Simulation summary

When Nb2RhV [Ama2, orthorhombic] is calculated with SevenNet-0 (machine-learned potential) (remark: without LO-TO splitting), the highest-frequency Γ mode without LO–TO splitting is 184 cm^-1.
When HfS2Se2Sn [Cm, monoclinic] (uniaxial strain ∥ [001]: -1.5%) is calculated with rVV10 (remark: without LO-TO splitting), the highest-frequency Γ mode without LO–TO splitting is 300 cm^-1.
When AuHfSn [F-43m, cubic] is calculated with optB88-vdW (remark: without LO-TO splitting), the highest-frequency Γ mode without LO–TO splitting is 141 cm^-1.
When O5Sr2Zn3 [Immm, orthorhombic] is calculated with PET-OMat-S (machine-learned potential) (remark: without LO-TO splitting), the highest-frequency Γ mode without LO–TO splitting is 567 cm^-1.
We ran GGA-PBEsol on Cd2Hg2ZnSe5 [Imm2] (remark: without LO-TO splitting) and found that its highest-frequency Γ mode without LO–TO splitting is 203 cm^-1.
We ran r2SCAN meta-GGA on cuprous sulfide [Pn-3m, cubic] (remark: without LO-TO splitting) and found that its highest-frequency Γ mode without LO–TO splitting is 434 cm^-1.
When LiO2Cl [Cmcm] is calculated with r2SCAN meta-GGA (remark: without LO-TO splitting), the highest-frequency Γ mode without LO–TO splitting is 849 cm^-1.
When AlMnSn [Pnma, orthorhombic] ((001) biaxial strain, ε = +0.8%) is calculated with PET-OMat-S (machine-learned potential) (remark: without LO-TO splitting), the highest-frequency Γ mode without LO–TO splitting is 354 cm^-1.
When La6OSTe4 [C2/m, monoclinic] (pressure: 4 GPa) is calculated with r2SCAN meta-GGA (remark: without LO-TO splitting), the highest-frequency Γ mode without LO–TO splitting is 283 cm^-1.
When LaPtGe2Si [I4mm] is calculated with r2SCAN meta-GGA (remark: without LO-TO splitting), the highest-frequency Γ mode without LO–TO splitting is 363 cm^-1.
We ran HSE06 hybrid DFT on Cu2SnSiO6 [Pmm2] (+2.25% shear strain between [100] and [010]) (remark: not the ground state; without LO-TO splitting) and found that its highest-frequency Γ mode without LO–TO splitting is 1007 cm^-1.
When Ti2CoAl3 [P4/mmm] (on the lattice of Mn2CoAl3) is calculated with GGA-PBEsol (remark: without LO-TO splitting), the highest-frequency Γ mode without LO–TO splitting is 476 cm^-1.
We ran r2SCAN meta-GGA on Cd5MgS6 [Cm, monoclinic] (remark: without LO-TO splitting) and found that its highest-frequency Γ mode without LO–TO splitting is 336 cm^-1.
We ran SG4 on CsRbLi2Te2 [P4mm] (on the lattice of CsRbLi2Se2) (remark: without LO-TO splitting) and found that its highest-frequency Γ mode without LO–TO splitting is 376 cm^-1.
When NbS2Se2Sn [P-3m1, trigonal] ((0001) biaxial strain, ε = -1.2%) is calculated with rVV10 (remark: without LO-TO splitting), the highest-frequency Γ mode without LO–TO splitting is 344 cm^-1.
We ran MACE-MPA-0 (machine-learned potential) on InTa3 [Pm-3n, cubic] (remark: without LO-TO splitting) and found that its highest-frequency Γ mode without LO–TO splitting is 68 cm^-1.
When Ga2P4SiZn [I-42m, tetragonal] is calculated with GGA-PBEsol (remark: without LO-TO splitting), the highest-frequency Γ mode without LO–TO splitting is 468 cm^-1.
When Co3TaTi4 [P4/mmm, tetragonal] is calculated with GGA-PBEsol (remark: without LO-TO splitting), the highest-frequency Γ mode without LO–TO splitting is 323 cm^-1.
When tetragonal yttrium disilicide is calculated with r2SCAN meta-GGA (remark: without LO-TO splitting), the highest-frequency Γ mode without LO–TO splitting is 428 cm^-1.
When AlSe4Ta [P2/c, monoclinic] is calculated with r2SCAN meta-GGA (remark: without LO-TO splitting), the highest-frequency Γ mode without LO–TO splitting is 355 cm^-1.
When Nb3TiMo4 [P4/mmm] is calculated with HSEsol (remark: without LO-TO splitting), the highest-frequency Γ mode without LO–TO splitting is 290 cm^-1.
When Ag2PbGeCl6 [R3] is calculated with HISS (remark: without LO-TO splitting), the highest-frequency Γ mode without LO–TO splitting is 281 cm^-1.
When ScNbO4 [F-43m] is calculated with GGA-PBEsol (remark: without LO-TO splitting), the highest-frequency Γ mode without LO–TO splitting is 972 cm^-1.
We ran GGA-PBEsol on BaGaPtZn2 [I4mm, tetragonal] (remark: without LO-TO splitting) and found that its highest-frequency Γ mode without LO–TO splitting is 185 cm^-1.